{"formula": "corundum-type Rh2O3", "xc": "r2SCAN+D4", "heat of formation [eV/atom]": -0.91, "measured": "Rh2O3 (phase not stated): formation enthalpy = -383 kJ/mol, or -0.7939 eV/atom (298 K)"}
{"formula": "WB4", "sg": "P63/mmc", "xc": "BEEF-vdW", "heat of formation [eV/atom]": -0.23}
{"formula": "rhombohedral Co3Sn2S2", "sg": "R-3m", "xc": "revPBE", "heat of formation [eV/atom]": -0.27}
{"formula": "monoclinic Na2Ti3O7", "sg": "P21/m", "xc": "optB88-vdW", "heat of formation [eV/atom]": -3.03, "measured": "formation enthalpy = -3489.5 kJ/mol (298 K)"}